{"formula": "amorphous 5:1:6 indium-gallium-zinc oxide", "case": "Zn atom (bonded to 4 O; 3.24 Å from the defect) at an O vacancy (charge +2; the missing O was bonded to 2 In and 2 Zn; nearest metals Zn at 2.3 Å, In at 2.4 Å, Zn at 2.5 Å, In at 2.6 Å and Zn at 3.0 Å)", "xc": "LAK on r²SCAN geometries", "remark": "such values missed their lab check; a learned potential made the glass", "nuclear quadrupole coupling constant C_Q of ⁶⁷Zn [MHz]": 23.6}
{"formula": "wurtzite GaN", "sg": "P63mc", "case": "Sc on Ga's site next to a vacancy of N, net spin 0 μB at charge +1 and 1 μB at charge 0", "xc": "DD-r²SCAN", "configuration-coordinate difference ΔQ between the q = +1 and q = 0 equilibrium geometries [amu^½ Å]": 2.34, "maximum atomic displacement between charge states +1 and 0 [Å]": 0.13}
{"formula": "RuF3 adsorbed on Al-terminated RuAl(100) precovered with 7.4 C per nm²", "case": "1.07 nm² cell", "xc": "rev-vdW-DF2", "remark": "the surface itself rearranges; the layer rearranges into a lower form than its reference; the layer has a lower arrangement that the search missed; the search may have missed a lower arrangement of the layer", "q_Bader(ads) [e]": -2.00, "change in work function due to adsorption [eV]": 0.17, "highest harmonic wavenumber of the adsorbate [cm^-1]": 477}
{"formula": "wurtzite GaN with La on 8.33% of the cation sites", "case": "(0001) film at +3% biaxial strain, one quasi-random Ga44La4N48 cell", "xc": "r²SCAN+rVV10", "average Born dynamical charge of Ga transverse to the c axis [e]": 2.71, "Z*_33(Ga), mean, with axis 3 along c [e]": 2.80, "average Born dynamical charge of La transverse to the c axis [e]": 3.80, "Z*_33(La), mean, with axis 3 along c [e]": 4.04, "average Born dynamical charge of N transverse to the c axis [e]": -2.80, "Z*_33(N), mean, with axis 3 along c [e]": -2.90}
{"formula": "4H-SiC", "case": "pair made of a Mg substitutional on Si and a C vacancy, on the hexagonal site of C and the quasi-cubic site of Si, net spin 0 μB at charge 0 and 1 μB at charge -1", "xc": "DD-r²SCAN", "configuration-coordinate difference ΔQ between the q = 0 and q = -1 equilibrium geometries [amu^½ Å]": 1.38, "maximum atomic displacement between charge states 0 and -1 [Å]": 0.14}
{"formula": "gaseous MoOI2", "case": "name: diiodooxomolybdenum", "xc": "ωB97M-V//ωB97X-D3(BJ)", "remark": "the singlet is spin-contaminated, so the true gap is probably about twice this", "S–T gap E_singlet − E_triplet (without ZPVE) [eV]": 0.29}
{"formula": "third activated complex formed as the OH⁻ ion breaks the Si–N bond of Si(NH2)2F-NHSiH3 (a cluster mimicking silicon nitride) in aqueous solution", "case": "3 further explicit waters, etchant at 1 mol/L, associative path; at this point: Si-N breaks and H transfer", "xc": "B3LYP-D4/C-PCM", "Si–N distance to the leaving group [Å]": 2.368, "unsigned wavenumber of the imaginary mode [cm^-1]": 143}
{"formula": "hexagonal TaB2", "sg": "No. 191", "xc": "r²SCAN+rVV10 on rescaled r²SCAN geometries", "E_f [eV per atom]": -0.68, "experiment": "formation enthalpy -52 kcal/mol, or -0.752 eV/atom (hexagonal)"}